First-principles data

Within PBE, the (010) surface plane of Si2CGe (Cm, monoclinic) (3.4 Å film) is found to have an ionization energy of 4.85 eV. A 2D sheet of ordered Sb2S1.5Se1.5 (P2/m, monoclinic) (1 layer) was studied in PBE+D3, where its ionization energy equals 5.49 eV. A 2D sheet of ZrSn2Se6 was studied in HSE03, where its ionization energy equals 6.37 eV. The (11-20) surface of In2GaAlN4 (P3m1) (6.7 Å film) was studied in LDA, where its ionization energy equals 5.82 eV. A 2D sheet of Si3H (with F for the outermost H) was studied in HSE06@PBE, where its ionization energy equals 6.64 eV. Within PBE, the (010) surface plane of GaAl3PAs3 (Cm, monoclinic) (10.0 Å film) is found to have an ionization energy of 5.31 eV. Within PBEsol, a 2D sheet of Al3GaTe2Se2 (remark: doubtful) is found to have an ionization energy of 5.22 eV. The (110) surface of SiSn (F-43m) (8.5 Å film, hydrogen-capped) was studied in HSE06@PBE, where its ionization energy equals 4.87 eV. A 2D sheet of tetradymite-type Bi2Se2Te (3 layers) was studied in r2SCAN+D4, where its ionization energy equals 5.80 eV. Within PBE, the (110) surface plane of YScN2 (P4/mmm, tetragonal) (9.5 Å film) is found to have an ionization energy of 3.15 eV. Within optB86b-vdW, the (001) surface plane of tetragonal rutile SnO2 (8.1 Å film) is found to have an ionization energy of 6.58 eV. In the lab, SnO2 (P42/mnm) shows an ionisation energy of 7.9 eV (valence band maximum relative to vacuum). Within PBEsol, a sheet of Ga3TeSeS is found to have an ionization energy of 5.70 eV. The (11-20) surface plane of ordered GaAs0.4Sb0.6 (R3m, rhombohedral) (4.2 Å film) was studied in PBEsol, where its ionization energy equals 5.01 eV. Within PBE, the (110) surface of Hg2SeTe (Pmc21) (7.7 Å film) is found to have an ionization energy of 5.00 eV. A sheet of HfPt3S3Se5 was studied in WC (remark: doubtful), where its ionization energy equals 5.26 eV. The (110) surface plane of ordered Mg0.75Zn0.25O (P4/mmm, tetragonal) (8.5 Å film) was studied in r2SCAN+D4, where its ionization energy equals 4.92 eV.